Computed values

Within LAK on r2SCAN geometries, the 12 Zn atoms in a-In–Ga–Zn–O with cation ratio In:Ga:Zn = 1:4:1 (quenched sample no. 3, free of defects) (remark: such values missed their lab check; a learned potential made the glass) is found to have a mean size of the quadrupole coupling C_Q of ⁶⁷Zn (over all) of 23.3 MHz, a mean size of the quadrupole coupling C_Q of ⁶⁷Zn (over the 9 bonded to 4 O) of 24.1 MHz and a mean size of the quadrupole coupling C_Q of ⁶⁷Zn (over the 3 bonded to 5 O) of 21.0 MHz.
Within LAK on r2SCAN geometries, the 36 Zn atoms in amorphous Ga-Zn oxide (Ga:Zn = 1:1) (defect-free, quenched sample 5) (remark: such values missed their lab check; a learned potential made the glass) is found to have a mean size of the quadrupole coupling C_Q of ⁶⁷Zn (over all) of 23.9 MHz, a mean size of the quadrupole coupling C_Q of ⁶⁷Zn (over the 3 bonded to 3 O) of 48.2 MHz, a mean size of the quadrupole coupling C_Q of ⁶⁷Zn (over the 26 bonded to 4 O) of 21.4 MHz and a mean size of the quadrupole coupling C_Q of ⁶⁷Zn (over the 6 bonded to 5 O) of 21.8 MHz.